Computed values

crystal  symmetry  case  method  remark  result
the gas-phase dissociative electron attachment e⁻ + SiCl(NMe2)3 → SiCl(NMe2)2 + NMe2⁻  -  -  r2SCAN-D4//ωB97X-D3(BJ)  not checked against measurements  thermochemical reaction threshold ΔE(0 K) 3.40 eV
wurtzite GaN alloyed with B at 6.25% of the cation sites  -  σ = 0, single SQS configuration, Ga<sub>45</sub>B<sub>3</sub>N<sub>48</sub>  r2SCAN+rVV10  not checked against measurements  ε<sub>⊥</sub>^S (static, E ⊥ c) 9.71; static k value along c at fixed strain 10.73
methylated a-SiO<sub>2</sub> representing SiOCH, with surface densities of 2.8 nm⁻² for Si-CH<sub>3</sub> and 1.4 nm⁻² for OH  -  reaction RuCpEt(CO)2 → Ru(C5H5)Et(CO)* + CO (RuCpEt(CO)2 = dicarbonyl(cyclopentadienyl)(ethyl)ruthenium) at a full inhibitor layer of acetic acid (bound by AcOH + OH* → C2H3O2* + H2O; 0.7 per nm²), surface cell area 1.45 nm²  optB88-vdW//r2SCAN+rVV10  not checked against measurements; from a constrained structure, not a true saddle; one patch of a glass that a learned potential made; the slab may have a lower form  TS energy relative to separated reactants 1.41 eV; E<sub>TS</sub> − E<sub>IS</sub>, with the adsorbed state as initial state (IS) 2.16 eV; increase in TS energy caused by the inhibitor, relative to the uninhibited surface, each at its best site 0.30 eV
zinc-blende indium monoantimonide  F-43m, no. 216  Cu<sub>i</sub>  HSE06 + a hydrogenic model with r2SCAN's band mass  an unsure finite-size correction; a lower state may be missing; spin-orbit coupling matters here, and is left out; less sure for a partly filled d or f shell; this method missed its lab check  charge-state transition level (1+/0) referenced to the VBM 0.36 eV; donor ionization energy (1+/0) 0.00 eV
gaseous Sn(dmamp)⁻  -  triplet, rearranged, anion of: (1-dimethylamino-2-methyl-2-propoxo)tin  PBE0-D3(BJ)//ωB97X-D3(BJ)  the singlet is spin-contaminated, so the true gap is probably about twice this  singlet energy relative to the triplet (without ZPE) 0.21 eV
dissociative ionization of gas-phase SnClBr by electron impact to give SnCl⁺ + Br + 2e⁻  -  -  B2GP-PLYP-D3(BJ)//ωB97X-D3(BJ)  not checked against measurements  thermochemical reaction threshold ΔE(0 K) 10.52 eV
zirconium(III) nitride  Fm-3m, no. 225  Cu<sub>Zr</sub>  r²SCAN  not checked against measurements  solution energy of Cu relative to bulk Cu and bulk Zr 3.98 eV
amorphous InGaZnO4 of low density (5.24 g/cm³)  -  In atom (bonded to 5 O; to 6 O without the defect; 2.35 Å from the defect) at an O vacancy (charge +2; the missing O was bonded to 2 In and 1 Ga; nearest metals In at 2.4 Å, Ga at 2.5 Å, In at 2.6 Å, Ga at 3.2 Å and In at 3.4 Å)  LAK on r2SCAN geometries  such values missed their lab check, which had only other elements; a learned potential made the glass  ¹¹⁵In NQCC (C_Q) 91 MHz